First-principles data

Within B2GP-PLYP-D3(BJ)//ωB97X-D3(BJ), the gas-phase EI fragmentation pathway Si(SiH3)Cl3 + e⁻ → [SiCl3]⁺ + SiH3 + 2e⁻ (remark: not checked against measurements) is found to have a reaction threshold energy from thermochemistry at 0 K of 11.12 eV.
the gas-phase dissociative ionization e⁻ + GaMe(iBu) → Ga(iBu) + CH3⁺ + 2 e⁻ was studied in B2GP-PLYP-D3(BJ)//ωB97X-D3(BJ) (remark: not checked against measurements), where its reaction threshold energy from thermochemistry at 0 K equals 11.22 eV.
the gas-phase dissociative ionization e⁻ + GeH3Et → GeH3⁺ + C2H5 + 2 e⁻ was studied in r2SCAN-D4//ωB97X-D3(BJ) (remark: not checked against measurements), where its reaction threshold energy from thermochemistry at 0 K equals 11.03 eV.
Within B2GP-PLYP-D3(BJ)//ωB97X-D3(BJ), electron attachment to an isolated CHF2CF2CHF2 molecule with dissociation into neutral CHF2CF2 and the CHF2⁻ anion (parent molecule: 1,1,2,2,3,3-hexafluoropropane) (remark: not checked against measurements) is found to have a reaction threshold energy from thermochemistry at 0 K of 3.23 eV.